{"compound": "copper gold arsenide Cu5Au6As", "space_group": "Immm", "method": "DFT (r2SCAN)", "bulk resistivity times mean free path along the axis where the product is largest [×10⁻¹⁶ Ω m²]": 19.5}
{"compound": "Ru-Sn compound RuSn4", "space_group": "I4/mmm", "method": "DFT (r2SCAN)", "bulk resistivity times mean free path along the axis where the product is largest [×10⁻¹⁶ Ω m²]": 25.9}
{"compound": "Sr-Co-Ga compound SrCoGa5", "space_group": "P4/mmm", "method": "DFT (r2SCAN)", "bulk resistivity times mean free path along the axis where the product is largest [×10⁻¹⁶ Ω m²]": 27.5}
{"compound": "CCaNNi", "space_group": "P4/nmm", "method": "DFT (r2SCAN)", "bulk resistivity times mean free path along the axis where the product is largest [×10⁻¹⁶ Ω m²]": 24.2}
{"compound": "hafnium tantalum carbide Hf5TaC4", "space_group": "C2/m", "method": "DFT (r2SCAN)", "bulk resistivity times mean free path along the axis where the product is largest [×10⁻¹⁶ Ω m²]": 30.9}
{"compound": "calcium ruthenium iridium silicide Ca2RuIr3Si4", "space_group": "P-4m2", "method": "DFT (r2SCAN)", "bulk resistivity times mean free path along the axis where the product is largest [×10⁻¹⁶ Ω m²]": 29.3}
{"compound": "V4InC2P", "space_group": "P-6m2", "method": "DFT (r2SCAN)", "bulk resistivity times mean free path along the axis where the product is largest [×10⁻¹⁶ Ω m²]": 26.3}
{"compound": "SmZnTl", "space_group": "P63/mmc", "method": "DFT (r2SCAN)", "bulk resistivity times mean free path along the axis where the product is largest [×10⁻¹⁶ Ω m²]": 46.7}
{"compound": "Ba-Bi compound Ba2Bi", "space_group": "I4/mmm", "method": "r2SCAN+rVV10", "bulk resistivity times mean free path along the axis where the product is largest [×10⁻¹⁶ Ω m²]": 554}
{"compound": "Hf-Zr-Ir compound HfZr2Ir", "space_group": "I-42m", "method": "DFT (r2SCAN)", "bulk resistivity times mean free path along the axis where the product is largest [×10⁻¹⁶ Ω m²]": 26.8, "current spin polarization [%]": 2}
{"compound": "zirconium cobalt phosphide Zr2CoP2", "space_group": "P6_3/mmc", "method": "DFT (r2SCAN)", "bulk resistivity times mean free path along the axis where the product is largest [×10⁻¹⁶ Ω m²]": 44.9}
{"compound": "Sc-Ag-In compound Sc4Ag3In", "space_group": "R-3m", "method": "DFT (r2SCAN)", "bulk resistivity times mean free path along the axis where the product is largest [×10⁻¹⁶ Ω m²]": 12.7}